a free-standing (110) film of 8 cation layers cut from polar orthorhombic (Pca21) ZrO2, polar axis c, with 3 × (O replaced by NH) on each face per 37 Å² cell
functional: HSE06 on r²SCAN+rVV10 geometries
remark: this method missed its lab check; sensitive to the arrangement of H; the k-mesh can miss a band edge
bulk-based ionization potential (IP) of the surface with higher E_vac: 6.75 eV
ionisation energy from the bulk band edge (face with the lower vacuum level): 6.23 eV

M-phase (P21/c) HfO2 (001) film with 6 layers of metal ions and vacuum on both sides, 2×1 cell, bare, doped with 2 N for O and 1 O vacancy per 53 Å² cell, dopants in the outermost cation layer
functional: r²SCAN+rVV10
remark: not checked against measurements; the k-mesh can miss a band edge
ionisation energy I for the face near the dopant sites: 6.98 eV
energy from the valence band maximum to the vacuum level at the far face: 7.06 eV
dopant-side electron affinity: 3.13 eV
E_vac − E_CBM at the far surface: 3.21 eV
computed Eg (counting any surface states): 3.85 eV

polar o-phase (Pca21) Hf0.5Zr0.5O2 (011) film with 8 layers of metal ions and vacuum on both sides, [001] polar axis, Hf and Zr on alternating atomic planes, HF adsorbed on both surfaces at 3 per 37 Å² each
functional: r²SCAN+rVV10
remark: not checked against measurements; sensitive to the arrangement of H; the k-mesh can miss a band edge
ionization energy I at the face with positive polarization charge: 6.21 eV
E_vac − E_VBM at the negative polar surface: 7.79 eV
EA (positive polar face): 2.85 eV
χ (P⁻ surface): 4.44 eV
computed Eg (counting any surface states): 3.35 eV